Simulation summary

Ni6AlGe (P4/mmm)
functional: r2SCAN
electron occupation of the 3d subshell per nickel atom: 8.9
barycentre of the filled part of the Ni 3d band referenced to the Fermi energy: -2.06 eV
electron occupation of the 3p subshell per aluminum atom: 2.4
barycentre of the filled part of the Al 3p band referenced to the Fermi energy: -4.35 eV
electron occupation of the 4s subshell per germanium atom: 1.5
barycentre of the filled part of the Ge 4s band referenced to the Fermi energy: -9.70 eV

tetragonal InCo5Mg2B2 (P4/mbm, no. 127)
functional: r2SCAN
D(EF): 0.46 per eV per atom

triclinic Ti7Fe13O30 (P1, no. 1)
functional: r²SCAN+U
conduction-band effective mass at 2° from [110]: 4.1 m_e
conduction-band effective mass at 7° from [1−10]: 11 m_e

rhombohedral Tm3NdLi4Se8 (R-3m, no. 166)
functional: r²SCAN shifted to the HSE06 gap
remark: 4f levels left out
calculated absorption onset relative to the band gap: 0.97 eV
direct absorption edge (α = 10 μm⁻¹): 3.51 eV
direct-transition absorption coefficient α(589 nm): 0.00 per μm
ideal solar cell efficiency for a 0.5 μm thick absorber with direct absorption only: 3.8 %

monoclinic ZrLi2S3 (C2/m, no. 12)
functional: r²SCAN shifted to the HSE06 gap
RI (λ = 589 nm, ⊥ ab plane): 2.67
refractive index nb at 589 nm: 2.88
RI at 589 nm (along a): 2.89

NbAu (Cmme)
functional: r2SCAN
remark: metallic, and in good metals electrons carry most of the heat
electronic thermal conductivity κe at room temperature estimated using the Wiedemann-Franz law: 47 W/(m K)
Pugh ratio (K/G): 5.39
speed of longitudinal sound waves: 3.90 km/s
transverse acoustic velocity: 1.50 km/s
mean sound speed: 1.71 km/s
Debye temperature θD: 195 K
κ_min: 0.57 W/(m K)

Nd6N3S4Br (Pnma)
functional: r2SCAN
average Bader volume of Nd: 19.2 Å^3
average Bader volume of N: 18.2 Å^3
average Bader volume of S: 28.5 Å^3
average Bader volume of Br: 32.5 Å^3

orthorhombic Sc7AuS5 (Cmcm, no. 63)
functional: r2SCAN
average Bader volume of Au: 37.2 Å^3
average Bader volume of Sc: 11.9 Å^3
average Bader volume of S: 24.6 Å^3

tetragonal VTi3C4 (I4/mmm, no. 139)
functional: r2SCAN
shear modulus G: 205 GPa
tensile modulus: 494 GPa
negative ratio of transverse to axial strain: 0.20
density: 5.14 g/cc
incompressibility K: 277 GPa
AU: 0.01

hexagonal Au2ScCaSi2 (P-6m2, no. 187)
functional: r2SCAN
zz component of the Ca electric-field-gradient tensor in its principal axis system: -0.02 ×10²¹ V/m²
zz component of the Sc electric-field-gradient tensor in its principal axis system: 0.48 ×10²¹ V/m²
Sc quadrupolar asymmetry parameter ηQ: 0.00
size of the Sc NMR quadrupolar coupling CQ: 2.58 MHz
maximum scandium nuclear quadrupole resonance (NQR) frequency: 0.552 MHz
zz component of the Si electric-field-gradient tensor in its principal axis system: 3.69 ×10²¹ V/m²

monoclinic HgCsAsO4 (P21/m, no. 11)
functional: r2SCAN
calculated energy band gap: 2.2 eV

ScTiRh (P4/nmm)
functional: r2SCAN
spectral extent of optical hyperbolicity: 0.00 eV
average interband dielectric loss factor ε″ over the 800–2500 nm band: 42

cubic OsAlSr2O6 (Fm-3m, no. 225)
functional: r2SCAN
energy above the hull (EAH): 0.0 meV/atom
E_coh per atom: 5.86 eV per atom
density: 7.06 g/cc
ΔHf (incl. SOC): -2.628 eV per atom

rhombohedral AcTl2CsBr6 (R3, no. 146)
functional: r²SCAN+rVV10
energy above the hull (EAH): 90 meV/atom
E_coh per atom: 3.49 eV per atom
density: 4.90 g/cc
ΔHf (incl. SOC): -1.635 eV per atom

cubic WV (Pm-3m, no. 221)
functional: r2SCAN
ε′(633 nm): 2.5
Im(ε) at 633 nm: 25

cubic Co6Nb3Si2 (Im-3m, no. 229)
functional: r2SCAN
D(EF): 0.76 per eV per atom

tetragonal BiYb2Cs2P (P4mm, no. 99)
functional: r²SCAN+rVV10
occupied Bi 6s band center relative to the valence band maximum: -10.80 eV
electron occupation of the 6p subshell per bismuth atom: 4.1
occupied Bi 6p band center relative to the valence band maximum: -2.18 eV
electron occupation of the 3p subshell per phosphorus atom: 4.2
occupied P 3p band center relative to the valence band maximum: -2.56 eV

triclinic ScBiS2 (P1, no. 1)
functional: r²SCAN+rVV10
elastic stiffness constant C11: 97.3 GPa
elastic stiffness constant C12: 25.5 GPa
elastic stiffness constant C13: 15.3 GPa
elastic stiffness constant C22: 75.1 GPa
elastic stiffness constant C23: 25.0 GPa
elastic stiffness constant C33: 120 GPa

Mg3Au4Al (P4/mmm)
functional: r2SCAN
remark: metallic, and in good metals electrons carry most of the heat
electronic thermal conductivity κe at room temperature estimated using the Wiedemann-Franz law: 80 W/(m K)
Pugh ratio (K/G): 3.05
speed of longitudinal sound waves: 3.69 km/s
transverse acoustic velocity: 1.77 km/s
mean sound speed: 1.99 km/s
Debye temperature θD: 230 K
κ_min: 0.61 W/(m K)

tetragonal NiCoLaP2 (I-4m2, no. 119)
functional: r2SCAN
absorption cross section per unit volume of a small sphere in water from 400 to 700 nm: 20 μm²/μm³
absorption cross section per unit volume of a small sphere in water from 700 to 1350 nm: 6.9 μm²/μm³

Ca4AgCd3 (R-3m)
functional: r2SCAN
average interband dielectric loss factor ε″ over the 800–2500 nm band: 8.3

Ca2Rh6B (Fm-3m)
functional: r2SCAN
ε′(633 nm): -14
Im(ε) at 633 nm: 15

Y6RuS4 (Cmcm)
functional: r2SCAN
4d-projected local density of states at the Fermi level per eV per yttrium atom: 0.53
4d-projected local density of states at the Fermi level per eV per ruthenium atom: 0.54
3p-projected local density of states at the Fermi level per eV per sulfur atom: 0.054

Sr8TlIn2 (C2/m)
functional: r2SCAN
plasma energy: 1.39 eV
Fermi-surface rms average of vF: 3.26 ×10⁵ m/s
product of resistivity and mean free path: 89.7 ×10⁻¹⁶ Ω m²
lowest free-carrier plasma energy: 0.99 eV
maximum plasma frequency: 1.68 eV
ρλ product along the best axis: 62.1 ×10⁻¹⁶ Ω m²

orthorhombic Al5Cu5Sr2 (Amm2, no. 38)
functional: r2SCAN
remark: metallic, and in good metals electrons carry most of the heat
Pugh ratio (K/G): 1.75
speed of longitudinal sound waves: 5.27 km/s
transverse acoustic velocity: 3.00 km/s
mean sound speed: 3.34 km/s
Debye temperature θD: 378 K
κ_min: 0.91 W/(m K)

CoAl2TeO8 (Cmmm)
functional: HSE06
size of the largest magnetic moment inside any cobalt atomic sphere: 0.79 μ_B

orthorhombic OsCsO3N (Pnma, no. 62)
functional: r2SCAN
electron effective mass: 3.60 m_e

orthorhombic Ga9Pt2Y3 (Immm, no. 71)
functional: r2SCAN
electron occupation of the 4d subshell per yttrium atom: 2.1
barycentre of the filled part of the Y 4d band referenced to the Fermi energy: -2.62 eV
electron occupation of the 5d subshell per platinum atom: 8.9
barycentre of the filled part of the Pt 5d band referenced to the Fermi energy: -3.93 eV
electron occupation of the 4s subshell per gallium atom: 1.0
barycentre of the filled part of the Ga 4s band referenced to the Fermi energy: -7.07 eV

hexagonal Pb3Zr5Sb (P63/mcm, no. 193)
functional: r2SCAN
D(EF): 0.41 per eV per atom

beta-SiBr4
functional: r²SCAN+rVV10
average Bader volume of Si: 6.1 Å^3
average Bader volume of Br: 39.4 Å^3

monoclinic AuCuPd3 (C2/c, no. 15)
functional: r2SCAN
4d-projected local density of states at the Fermi level per eV per palladium atom: 0.93
3d-projected local density of states at the Fermi level per eV per copper atom: 0.22
5d-projected local density of states at the Fermi level per eV per gold atom: 0.26

orthorhombic InScMnS3 (Pnma, no. 62)
functional: r²SCAN shifted to the HSE06 gap
RI at 589 nm (along a): 3.83
refractive index nb at 589 nm: 3.79
refractive index n in the crystallographic c direction at λ = 589 nm: 3.17